Calculations on Hg2ZnS3 (space group Cmc21) with r2SCAN+rVV10 yield a density of 6.70 g/cm³, an energy above competing phases of 32 meV/atom and a cohesive energy of 2.52 eV/atom.
Calculations on monoclinic AlCrCl$_{6}$ (space group C2) with r2SCAN yield a density of 2.58 g/cm³, an energy above competing phases of -2 meV/atom and a cohesive energy of 3.50 eV/atom.
With r2SCAN, we obtain for Ba2ZnWO6 (space group Fm-3m) a density of 7.67 g/cm³, an energy above competing phases of -17 meV/atom and a cohesive energy of 5.76 eV/atom.
Calculations on tetragonal BiCu$_{3}$Se$_{4}$ (space group I$\bar{4}$2m) with r2SCAN yield a density of 6.37 g/cm³, an energy above competing phases of 38 meV/atom, a cohesive energy of 3.24 eV/atom and a states at Fermi level of 0.56 per eV per atom.
With r2SCAN+D4, we obtain for monoclinic C$_{12}$N$_{2}$Br$_{2}$F$_{8}$ (space group P2$_{1}$/c) a density of 2.50 g/cm³ and an energy above competing phases of 356 meV/atom.
With r2SCAN, we obtain for monoclinic Mn$_{4}$CoNi$_{3}$Ge$_{4}$ (space group Pm) a density of 7.76 g/cm³, an energy above competing phases of 25 meV/atom, a cohesive energy of 4.21 eV/atom and a states at Fermi level of 0.39 per eV per atom.
With r2SCAN+rVV10, we obtain for orthorhombic MnGe$_{2}$Se$_{4}$ (space group Pnma) a density of 4.94 g/cm³, an energy above competing phases of 38 meV/atom and a cohesive energy of 3.62 eV/atom.
Calculations on monoclinic Ni$_{4}$AlGe$_{3}$ (space group Cm) with r2SCAN yield a density of 7.57 g/cm³, an energy above competing phases of 51 meV/atom, a cohesive energy of 4.55 eV/atom and a states at Fermi level of 0.46 per eV per atom.
Calculations on hexagonal Ni$_{3}$CdGe$_{2}$ (space group P6/mmm) with r2SCAN yield a density of 8.20 g/cm³, an energy above competing phases of 11 meV/atom, a cohesive energy of 4.01 eV/atom and a states at Fermi level of 0.59 per eV per atom.
With r2SCAN, we obtain for monoclinic Sr(H$_{2}$PO$_{2}$)$_{2}$ (space group C2/c) a density of 2.59 g/cm³, an energy above competing phases of 41 meV/atom and a cohesive energy of 4.29 eV/atom.
Calculations on tetragonal BeAl$_{2}$SiN$_{4}$ (space group I$\bar{4}$2m) with r2SCAN+rVV10 yield a density of 3.26 g/cm³, an energy above competing phases of 50 meV/atom and a cohesive energy of 5.94 eV/atom.
Calculations on orthorhombic Rb$_{6}$Au$_{2}$Se (space group Immm) with r2SCAN+rVV10 yield a density of 4.07 g/cm³, an energy above competing phases of 59 meV/atom, a cohesive energy of 2.19 eV/atom and a states at Fermi level of 0.50 per eV per atom.
With r2SCAN+rVV10, we obtain for monoclinic Si(PO$_{4}$)(OH) (space group P2$_{1}$/c) a density of 3.34 g/cm³, an energy above competing phases of -5 meV/atom and a cohesive energy of 5.50 eV/atom.
With r2SCAN, we obtain for tetragonal Mg$_{3}$HgTe$_{4}$ (space group I$\bar{4}$2m) a density of 4.76 g/cm³, an energy above competing phases of 10 meV/atom and a cohesive energy of 2.67 eV/atom.
Calculations on orthorhombic Cs$_{3}$AuSn$_{4}$ (space group Pmmn) with r2SCAN yield a density of 5.07 g/cm³, an energy above competing phases of -44 meV/atom and a cohesive energy of 2.74 eV/atom.
Calculations on Li4Ni3Sn5O16 (space group P1) with r2SCAN+U yield a density of 5.73 g/cm³ and an energy above competing phases of 19 meV/atom.
Calculations on rhombohedral CoTiO$_{3}$ (space group R3c) with r2SCAN+U yield a density of 4.99 g/cm³ and an energy above competing phases of 19 meV/atom. Experiment gives CoTiO3 (R-3) a density of 4.986 g/cm³ (X-ray).
Calculations on chalcopyrite TlCuS$_{2}$ with r2SCAN yield a density of 6.19 g/cm³, an energy above competing phases of 1 meV/atom, a cohesive energy of 3.29 eV/atom and a states at Fermi level of 0.02 per eV per atom. Measurements on it find a density of 6.32 g/cm³ (chalcopyrite).
With r2SCAN, we obtain for SrAl2SiO3N2 (space group P212121) a density of 3.63 g/cm³, an energy above competing phases of 3 meV/atom and a cohesive energy of 6.08 eV/atom. In the lab, it shows a density of 3.701 g/cm³ (orthorhombic, calculated from lattice parameters).
Calculations on La3Nb8O24 (space group C2/m) with r2SCAN yield a density of 5.22 g/cm³, an energy above competing phases of 12 meV/atom, a cohesive energy of 6.90 eV/atom and a states at Fermi level of 0.08 per eV per atom.
Calculations on GaSb with r2SCAN yield a density of 5.52 g/cm³, an energy above competing phases of -235 meV/atom and a cohesive energy of 2.93 eV/atom. Experimentally, it has a density of 5.614 g/cm³ (zincblende) and a cohesive energy of 134 kcal/mol.
Calculations on Ru2MnSn (space group Fm-3m) with r2SCAN yield a density of 10.44 g/cm³, an energy above competing phases of -96 meV/atom, a cohesive energy of 4.99 eV/atom and a states at Fermi level of 0.61 per eV per atom.
Calculations on trigonal Sm$_{2}$O$_{2}$Se (space group P$\bar{3}$m1) with r2SCAN yield a density of 7.34 g/cm³ and an energy above competing phases of -115 meV/atom.
With r2SCAN+U, we obtain for Li3FeCr2O6 (space group C2/m) a density of 4.32 g/cm³ and an energy above competing phases of 9 meV/atom.
Calculations on tetragonal Cu$_{2}$MgSnTe$_{4}$ (space group I$\bar{4}$2m) with optB86b-vdW yield a density of 5.37 g/cm³ and an energy above competing phases of 46 meV/atom.
With r2SCAN, we obtain for hexagonal Mn$_{3}$Ni (space group P6$_{3}$/mmc) a density of 7.16 g/cm³, an energy above competing phases of 22 meV/atom, a cohesive energy of 3.71 eV/atom and a states at Fermi level of 0.43 per eV per atom.
Calculations on beta-Ag$_{2}$Te with r2SCAN yield a density of 8.25 g/cm³, an energy above competing phases of 8 meV/atom, a cohesive energy of 2.76 eV/atom and a states at Fermi level of 0.01 per eV per atom. In the lab, it shows a density of 8.318 g/cm³ and a cohesive energy of 2.82 eV per atom (heats of formation).
Calculations on Sr2AuPb2 (space group C2/m) with r2SCAN yield a density of 8.37 g/cm³, an energy above competing phases of 14 meV/atom, a cohesive energy of 3.22 eV/atom and a states at Fermi level of 0.37 per eV per atom.
With r2SCAN, we obtain for orthorhombic Sc$_{2}$NiS (space group Cmcm) a density of 4.36 g/cm³, an energy above competing phases of 25 meV/atom and a states at Fermi level of 0.80 per eV per atom.
Calculations on cubic Li$_{6}$MgH$_{8}$ (space group Fm$\bar{3}$m) with r2SCAN yield a density of 0.91 g/cm³ and a cohesive energy of 2.40 eV/atom.
Calculations on cubic CaO (space group Pm$\bar{3}$m) with r2SCAN yield a density of 3.81 g/cm³, an energy above competing phases of 477 meV/atom and a cohesive energy of 5.20 eV/atom. As measured, CaO (Fm-3m) has a density of 3.32 g/cm³ (theoretical density). As measured, CaO (cubic, Fm-3m) has a cohesive energy of 5.5 eV per atom (atomization enthalpy at 298 K, thermochemical cycle).
With r2SCAN+U, we obtain for monoclinic Zn$_{3}$Ni$_{2}$Mn$_{4}$O$_{12}$ (space group C2/c) a density of 5.54 g/cm³ and an energy above competing phases of 12 meV/atom.